Calculated properties

compound & symmetry & functional & remark & result \\
\hline
HfCdN2 & R-3m & DFT (r2SCAN) & doubtful & orientationally averaged effective hole mass (harmonic average) 0.391 m_0 \\
Al5PBi2Sb2 & Imm2 & TPSS & - & orientationally averaged effective hole mass (harmonic average) 0.138 m_0 \\
ZnBeTe2 & Pmc21 & MN12-L & - & orientationally averaged effective hole mass (harmonic average) 0.351 m_0 \\
InAu2LaO4 & P-3m1 & rev-vdW-DF2 & doubtful: the gap is so narrow that the bands may be inverted & orientationally averaged effective hole mass (harmonic average) 0.755 m_0 \\
Zn3AsBr3 & Pm & DFT (r2SCAN) & - & orientationally averaged effective hole mass (harmonic average) 0.330 m_0; highest Γ-point phonon frequency of the simulation cell 298.0 1/cm \\
Al2BP2As & P3m1 & DFT (PBEsol) & - & orientationally averaged effective hole mass (harmonic average) 0.280 m_0; Hill-averaged shear modulus GH 54.73 GPa; aggregate Young's modulus Y (VRH) 137.6 GPa; elastic stiffness coefficient c11 167.7 GPa; elastic stiffness coefficient c12 50.74 GPa \\
BaNaP & P-62m & DFT (LDA) & - & orientationally averaged effective hole mass (harmonic average) 0.275 m_0 \\
RhAgCs2F6 & Fm-3m & BLYP & doubtful & orientationally averaged effective hole mass (harmonic average) 7.643 m_0 \\
MgHgZn2S4 & R3m & optB88-vdW & - & orientationally averaged effective hole mass (harmonic average) 0.459 m_0 \\
BiSnTe3 & R-3 & r²SCAN+D3(BJ)-ATM & - & orientationally averaged effective hole mass (harmonic average) 0.474 m_0 \\
MoTeSe & Cm & rVV10 & - & orientationally averaged effective hole mass (harmonic average) 1.240 m_0; Hill-averaged shear modulus GH 25.57 GPa; aggregate Young's modulus Y (VRH) 63.97 GPa; highest Γ-point phonon frequency of the simulation cell 299.9 1/cm; Poisson's ratio (Voigt–Reuss–Hill average) 0.251 \\
Ac4N2O3 & C2/m & DFT (r2SCAN) & - & orientationally averaged effective hole mass (harmonic average) 2.414 m_0; Hill-averaged shear modulus GH 30.76 GPa; aggregate Young's modulus Y (VRH) 81.66 GPa; Poisson's ratio (Voigt–Reuss–Hill average) 0.327; longitudinal sound velocity vl (polycrystalline) 3.789 km/s \\
Na2PdH6 & Fm-3m & MS0 & doubtful & orientationally averaged effective hole mass (harmonic average) 1.050 m_0 \\
Hg3As2Br2 & P-1 & r²SCAN+D3(BJ) & - & orientationally averaged effective hole mass (harmonic average) 0.277 m_0; highest Γ-point phonon frequency of the simulation cell 244.6 1/cm \\
Ge3Si11 & I-4m2 & DFT (r2SCAN) & - & orientationally averaged effective hole mass (harmonic average) 0.203 m_0 \\
SnTiS2Te2 & C2 & DFT (PBEsol) & doubtful & orientationally averaged effective hole mass (harmonic average) 0.824 m_0 \\
CdBaS2 & R-3m & DFT (PBEsol) & - & orientationally averaged effective hole mass (harmonic average) 0.894 m_0; elastic stiffness coefficient c11 30.82 GPa; elastic stiffness coefficient c12 19.52 GPa; elastic stiffness coefficient c13 24.99 GPa; elastic stiffness coefficient c33 68.32 GPa \\
Pb2TeBr2 & R-3m & rVV10 & - & orientationally averaged effective hole mass (harmonic average) 0.640 m_0; Hill-averaged shear modulus GH 11.52 GPa; aggregate Young's modulus Y (VRH) 29.82 GPa; elastic stiffness coefficient c11 46.58 GPa; elastic stiffness coefficient c12 15.33 GPa \\
HgMg2P2 & P3m1 & TASK & - & orientationally averaged effective hole mass (harmonic average) 0.690 m_0 \\
BiInK2I5Br & P1 & DFT (r2SCAN) & - & orientationally averaged effective hole mass (harmonic average) 0.281 m_0; highest Γ-point phonon frequency of the simulation cell 117.3 1/cm; mixing energy relative to K2InBiBr6 and K2InBiI6 in the R3 structure 1.560 meV atom⁻¹ \\
Sr2TeH2 & I4/mmm & DFT (LDA) & - & orientationally averaged effective hole mass (harmonic average) 0.621 m_0 \\
CaSrCl2Br2 & P-1 & DFT (PBEsol) & doubtful & orientationally averaged effective hole mass (harmonic average) 1.669 m_0 \\
CaLi2Na2P2 & R-3m & DFT (r2SCAN) & doubtful & orientationally averaged effective hole mass (harmonic average) 0.461 m_0 \\
HHgCl3 & P-1 & r²SCAN+D3(BJ) & doubtful & orientationally averaged effective hole mass (harmonic average) 1.733 m_0 \\